Computed values

At the DFT (PBE) level, Sn2HgSeTe2 (P3m1) shows a lowest optical phonon at the zone centre (negative if imaginary) of 37.99 cm⁻¹.